First-principles data

Task: estimate the scalar-relativistic PBE0 result for a neutral Lu atom interacting with a neutral Tl atom in vacuum (lowest electronic state found, relative to the separate atoms) (remark: not checked against measurements; lacks spin-orbit coupling, which matters here).
Answer: two-body interaction energy at 2 Å separation 5.048 eV, two-body interaction energy at 2.2 Å separation 1.471 eV, two-body interaction energy at 2.4 Å separation -0.300 eV and two-body interaction energy at 2.6 Å separation -1.111 eV

Q: What does scalar-relativistic PBE0 give for a neutral Y atom interacting with a neutral Cd atom in vacuum (lowest electronic state found, relative to the separate atoms) (remark: not checked against measurements)?
A: The two-body interaction energy at 0.3 Å separation is 11031.5 eV, the two-body interaction energy at 0.35 Å separation is 7558.2 eV, the two-body interaction energy at 0.4 Å separation is 5281.1 eV, the two-body interaction energy at 0.45 Å separation is 3729.0 eV, the two-body interaction energy at 0.5 Å separation is 2720.3 eV and the two-body interaction energy at 0.6 Å separation is 1560.5 eV.

Task: estimate the scalar-relativistic ωB97M-V result for an isolated pair of neutral P and Rh atoms (lowest electronic state found, relative to the separate atoms) (remark: not checked against measurements).
Answer: two-body interaction energy at 1.1 Å separation 58.45 eV, two-body interaction energy at 1.2 Å separation 34.55 eV, two-body interaction energy at 1.3 Å separation 19.71 eV, two-body interaction energy at 1.4 Å separation 10.25 eV, two-body interaction energy at 1.5 Å separation 4.371 eV and two-body interaction energy at 1.6 Å separation 0.784 eV

Q: What does scalar-relativistic PBE0 give for an isolated pair of neutral H and Fe atoms (lowest electronic state found, relative to the separate atoms) (remark: not checked against measurements)?
A: The two-body interaction energy at 0.05 Å separation is 5224.1 eV, the two-body interaction energy at 0.07 Å separation is 3309.2 eV, the two-body interaction energy at 0.1 Å separation is 1961.2 eV, the two-body interaction energy at 0.125 Å separation is 1385.1 eV, the two-body interaction energy at 0.15 Å separation is 1028.7 eV and the two-body interaction energy at 0.2 Å separation is 618.5 eV.

Q: What does scalar-relativistic Hartree-Fock give for a neutral Pd atom interacting with a neutral Cd atom in vacuum (lowest electronic state found, relative to the separate atoms) (remark: not checked against measurements)?
A: The two-body interaction energy at 0.8 Å separation is 606.4 eV, the two-body interaction energy at 0.9 Å separation is 377.0 eV, the two-body interaction energy at 1 Å separation is 243.9 eV, the two-body interaction energy at 1.1 Å separation is 160.4 eV, the two-body interaction energy at 1.2 Å separation is 106.2 eV and the two-body interaction energy at 1.3 Å separation is 71.07 eV.

Q: What does scalar-relativistic MP2 give for a neutral Ca atom interacting with a neutral Br atom in vacuum (lowest electronic state found, relative to the separate atoms) (remark: not checked against measurements)?
A: The two-body interaction energy at 1.6 Å separation is 12.19 eV, the two-body interaction energy at 1.8 Å separation is 3.731 eV, the two-body interaction energy at 2 Å separation is -0.649 eV and the two-body interaction energy at 2.2 Å separation is -2.742 eV.

Q: What does scalar-relativistic PBE0 give for an isolated pair of neutral He and W atoms (lowest electronic state found, relative to the separate atoms) (remark: not checked against measurements)?
A: The two-body interaction energy at 0.1 Å separation is 9149.6 eV, the two-body interaction energy at 0.125 Å separation is 6258.1 eV, the two-body interaction energy at 0.15 Å separation is 4476.4 eV, the two-body interaction energy at 0.2 Å separation is 2482.8 eV, the two-body interaction energy at 0.25 Å separation is 1504.6 eV and the two-body interaction energy at 0.3 Å separation is 981.2 eV.

Task: estimate the scalar-relativistic Hartree-Fock result for an isolated pair of neutral Ba and Pb atoms (lowest electronic state found, relative to the separate atoms) (remark: not checked against measurements).
Answer: two-body interaction energy at 0.9 Å separation 625.7 eV, two-body interaction energy at 1 Å separation 401.7 eV and two-body interaction energy at 1.1 Å separation 262.7 eV

Q: What does scalar-relativistic LDA give for an isolated pair of neutral Ta and Ir atoms (lowest electronic state found, relative to the separate atoms) (remark: not checked against measurements)?
A: The two-body interaction energy at 1 Å separation is 272.7 eV.

Task: estimate the scalar-relativistic r2SCAN result for a neutral H atom interacting with a neutral Au atom in vacuum (lowest electronic state found, relative to the separate atoms) (remark: not checked against measurements).
Answer: two-body interaction energy at 0.07 Å separation 8519.8 eV, two-body interaction energy at 0.1 Å separation 4845.1 eV, two-body interaction energy at 0.125 Å separation 3307.3 eV, two-body interaction energy at 0.15 Å separation 2358.0 eV, two-body interaction energy at 0.2 Å separation 1306.6 eV and two-body interaction energy at 0.25 Å separation 798.0 eV

Task: estimate the scalar-relativistic Hartree-Fock result for an isolated pair of neutral Ga and Os atoms (lowest electronic state found, relative to the separate atoms) (remark: not checked against measurements).
Answer: two-body interaction energy at 0.35 Å separation 8167.2 eV, two-body interaction energy at 0.4 Å separation 5543.8 eV, two-body interaction energy at 0.45 Å separation 3898.3 eV, two-body interaction energy at 0.5 Å separation 2804.2 eV, two-body interaction energy at 0.6 Å separation 1474.3 eV and two-body interaction energy at 0.7 Å separation 804.6 eV

Task: estimate the scalar-relativistic LDA result for a neutral Li atom interacting with a neutral Y atom in vacuum (lowest electronic state found, relative to the separate atoms) (remark: not checked against measurements).
Answer: two-body interaction energy at 0.35 Å separation 749.1 eV, two-body interaction energy at 0.4 Å separation 544.5 eV, two-body interaction energy at 0.45 Å separation 400.2 eV, two-body interaction energy at 0.5 Å separation 298.6 eV, two-body interaction energy at 0.6 Å separation 174.9 eV and two-body interaction energy at 0.7 Å separation 109.2 eV

Task: estimate the scalar-relativistic MP2 result for an isolated pair of neutral Si and K atoms (lowest electronic state found, relative to the separate atoms) (remark: not checked against measurements).
Answer: two-body interaction energy at 0.45 Å separation 884.7 eV, two-body interaction energy at 0.5 Å separation 657.8 eV, two-body interaction energy at 0.6 Å separation 392.4 eV, two-body interaction energy at 0.7 Å separation 255.0 eV, two-body interaction energy at 0.8 Å separation 175.9 eV and two-body interaction energy at 0.9 Å separation 122.9 eV

Task: estimate the scalar-relativistic MP2 result for a neutral Na atom interacting with a neutral Os atom in vacuum (lowest electronic state found, relative to the separate atoms) (remark: not checked against measurements; lacks spin-orbit coupling, which matters here).
Answer: two-body interaction energy at 1.5 Å separation 11.46 eV, two-body interaction energy at 1.6 Å separation 7.915 eV, two-body interaction energy at 1.8 Å separation 3.350 eV, two-body interaction energy at 2 Å separation 1.015 eV, two-body interaction energy at 2.2 Å separation -0.148 eV and two-body interaction energy at 2.4 Å separation -0.679 eV

Q: What does scalar-relativistic PBE0 give for an isolated pair of neutral K and Sr atoms (lowest electronic state found, relative to the separate atoms) (remark: not checked against measurements)?
A: The two-body interaction energy at 3.25 Å separation is 0.447 eV, the two-body interaction energy at 3.5 Å separation is 0.134 eV, the two-body interaction energy at 3.75 Å separation is -0.056 eV and the two-body interaction energy at 4 Å separation is -0.158 eV.

Q: What does scalar-relativistic ωB97M-V give for an isolated pair of neutral Be and La atoms (lowest electronic state found, relative to the separate atoms) (remark: not checked against measurements)?
A: The two-body interaction energy at 0.4 Å separation is 903.2 eV, the two-body interaction energy at 0.45 Å separation is 672.1 eV, the two-body interaction energy at 0.5 Å separation is 507.3 eV, the two-body interaction energy at 0.6 Å separation is 296.8 eV, the two-body interaction energy at 0.7 Å separation is 181.5 eV and the two-body interaction energy at 0.8 Å separation is 116.9 eV.

Task: estimate the scalar-relativistic ωB97M-V result for a neutral Na atom interacting with a neutral V atom in vacuum (lowest electronic state found, relative to the separate atoms) (remark: not checked against measurements).
Answer: two-body interaction energy at 1 Å separation 57.35 eV, two-body interaction energy at 1.1 Å separation 37.17 eV, two-body interaction energy at 1.2 Å separation 23.90 eV, two-body interaction energy at 1.3 Å separation 15.44 eV, two-body interaction energy at 1.4 Å separation 10.11 eV and two-body interaction energy at 1.5 Å separation 6.748 eV

Task: estimate the scalar-relativistic LDA result for a neutral Ca atom interacting with a neutral Re atom in vacuum (lowest electronic state found, relative to the separate atoms) (remark: not checked against measurements).
Answer: two-body interaction energy at 0.3 Å separation 8523.5 eV, two-body interaction energy at 0.35 Å separation 5692.6 eV, two-body interaction energy at 0.4 Å separation 3907.6 eV, two-body interaction energy at 0.45 Å separation 2736.3 eV, two-body interaction energy at 0.5 Å separation 1963.5 eV and two-body interaction energy at 0.6 Å separation 1081.3 eV

Task: estimate the scalar-relativistic PBE0 result for a neutral B atom interacting with a neutral N atom in vacuum (lowest electronic state found, relative to the separate atoms) (remark: not checked against measurements).
Answer: two-body interaction energy at 0.05 Å separation 7370.6 eV, two-body interaction energy at 0.07 Å separation 4737.5 eV, two-body interaction energy at 0.1 Å separation 2869.7 eV, two-body interaction energy at 0.125 Å separation 2044.1 eV, two-body interaction energy at 0.15 Å separation 1515.7 eV and two-body interaction energy at 0.2 Å separation 895.6 eV

Q: What does scalar-relativistic CCSD(T) give for a neutral Be atom interacting with a neutral Ru atom in vacuum (lowest electronic state found, relative to the separate atoms) (remark: not checked against measurements)?
A: The two-body interaction energy at 1.5 Å separation is 0.664 eV, the two-body interaction energy at 1.6 Å separation is -0.533 eV and the two-body interaction energy at 1.8 Å separation is -1.548 eV.

Task: estimate the scalar-relativistic ωB97M-V result for a neutral Ti atom interacting with a neutral Ni atom in vacuum (lowest electronic state found, relative to the separate atoms) (remark: not checked against measurements).
Answer: two-body interaction energy at 1.8 Å separation -0.345 eV

Task: estimate the scalar-relativistic MP2 result for a neutral Nb atom interacting with a neutral Sn atom in vacuum (lowest electronic state found, relative to the separate atoms) (remark: not checked against measurements).
Answer: two-body interaction energy at 1.8 Å separation 7.804 eV, two-body interaction energy at 2 Å separation 2.034 eV, two-body interaction energy at 2.2 Å separation -1.125 eV and two-body interaction energy at 2.4 Å separation -2.174 eV

Task: estimate the scalar-relativistic r2SCAN result for a neutral Ge atom interacting with a neutral Cd atom in vacuum (lowest electronic state found, relative to the separate atoms) (remark: not checked against measurements).
Answer: two-body interaction energy at 0.3 Å separation 9451.4 eV, two-body interaction energy at 0.4 Å separation 4449.2 eV, two-body interaction energy at 0.45 Å separation 3181.2 eV, two-body interaction energy at 0.5 Å separation 2261.1 eV, two-body interaction energy at 0.6 Å separation 1221.3 eV and two-body interaction energy at 0.7 Å separation 718.8 eV

Task: estimate the scalar-relativistic r2SCAN result for an isolated pair of neutral V and Ba atoms (lowest electronic state found, relative to the separate atoms) (remark: not checked against measurements).
Answer: two-body interaction energy at 0.3 Å separation 8043.7 eV, two-body interaction energy at 0.35 Å separation 5438.4 eV, two-body interaction energy at 0.4 Å separation 3837.5 eV, two-body interaction energy at 0.45 Å separation 2774.8 eV, two-body interaction energy at 0.5 Å separation 2007.5 eV and two-body interaction energy at 0.6 Å separation 1086.1 eV

Q: What does scalar-relativistic CCSD(T) give for a neutral P atom interacting with a neutral Nb atom in vacuum (lowest electronic state found, relative to the separate atoms) (remark: not checked against measurements)?
A: The two-body interaction energy at 0.25 Å separation is 6857.0 eV, the two-body interaction energy at 0.3 Å separation is 4480.9 eV, the two-body interaction energy at 0.35 Å separation is 3103.5 eV, the two-body interaction energy at 0.4 Å separation is 2239.7 eV, the two-body interaction energy at 0.45 Å separation is 1614.6 eV and the two-body interaction energy at 0.5 Å separation is 1173.1 eV.

Task: estimate the scalar-relativistic CCSD(T) result for an isolated pair of neutral B and Sn atoms (lowest electronic state found, relative to the separate atoms) (remark: not checked against measurements).
Answer: two-body interaction energy at 0.125 Å separation 11358.5 eV, two-body interaction energy at 0.15 Å separation 8280.3 eV, two-body interaction energy at 0.2 Å separation 4884.4 eV, two-body interaction energy at 0.25 Å separation 3074.1 eV, two-body interaction energy at 0.3 Å separation 2019.9 eV and two-body interaction energy at 0.35 Å separation 1387.2 eV

Q: What does scalar-relativistic LDA give for a neutral Br atom interacting with a neutral Sr atom in vacuum (lowest electronic state found, relative to the separate atoms) (remark: not checked against measurements)?
A: The two-body interaction energy at 0.7 Å separation is 656.7 eV, the two-body interaction energy at 0.8 Å separation is 406.9 eV, the two-body interaction energy at 0.9 Å separation is 265.6 eV, the two-body interaction energy at 1 Å separation is 177.7 eV, the two-body interaction energy at 1.1 Å separation is 119.9 eV and the two-body interaction energy at 1.2 Å separation is 81.85 eV.

Task: estimate the scalar-relativistic PBE0 result for a neutral Sn atom interacting with a neutral Pb atom in vacuum (lowest electronic state found, relative to the separate atoms) (remark: not checked against measurements).
Answer: two-body interaction energy at 0.4 Å separation 8867.2 eV, two-body interaction energy at 0.45 Å separation 6221.2 eV, two-body interaction energy at 0.5 Å separation 4521.2 eV, two-body interaction energy at 0.6 Å separation 2552.5 eV, two-body interaction energy at 0.7 Å separation 1484.5 eV and two-body interaction energy at 0.8 Å separation 894.1 eV

Task: estimate the scalar-relativistic LDA result for an isolated pair of neutral Na and Pt atoms (lowest electronic state found, relative to the separate atoms) (remark: not checked against measurements).
Answer: two-body interaction energy at 0.6 Å separation 697.5 eV, two-body interaction energy at 0.7 Å separation 407.8 eV and two-body interaction energy at 0.8 Å separation 248.5 eV

Task: estimate the scalar-relativistic ωB97M-V result for a neutral Cd atom interacting with a neutral Hg atom in vacuum (lowest electronic state found, relative to the separate atoms) (remark: not checked against measurements).
Answer: two-body interaction energy at 2.6 Å separation 0.478 eV, two-body interaction energy at 2.8 Å separation 0.187 eV and two-body interaction energy at 3 Å separation 0.051 eV

Task: estimate the scalar-relativistic ωB97M-V result for an isolated pair of neutral S and Te atoms (lowest electronic state found, relative to the separate atoms) (remark: not checked against measurements).
Answer: two-body interaction energy at 0.25 Å separation 8735.3 eV, two-body interaction energy at 0.3 Å separation 5835.3 eV, two-body interaction energy at 0.35 Å separation 3987.1 eV, two-body interaction energy at 0.45 Å separation 2031.2 eV, two-body interaction energy at 0.5 Å separation 1518.8 eV and two-body interaction energy at 0.6 Å separation 904.4 eV

Task: estimate the scalar-relativistic MP2 result for a neutral Ba atom interacting with a neutral W atom in vacuum (lowest electronic state found, relative to the separate atoms) (remark: not checked against measurements; lacks spin-orbit coupling, which matters here; less sure, as one determinant describes the pair poorly).
Answer: two-body interaction energy at 2 Å separation 2.155 eV, two-body interaction energy at 2.2 Å separation 0.589 eV, two-body interaction energy at 2.4 Å separation -0.234 eV and two-body interaction energy at 2.6 Å separation -0.561 eV